Within DFT (r2SCAN), an O atom (bonded to 1 In, 1 Ga and 2 Zn; 3.03 Å from the defect) at an O vacancy (charge 0; the missing O was bonded to 1 In and 3 Zn; nearest metals Zn at 1.6 Å, In at 1.7 Å, Zn at 1.8 Å, Zn at 2.8 Å and Zn at 3.3 Å) in glassy InGaZnO4 (remark: such values missed their lab check; a learned potential made the glass; includes a lasting rearrangement of the glass) is found to have a quadrupole coupling C_Q of ¹⁷O of 2.15 MHz and a field-gradient asymmetry η of 0.70.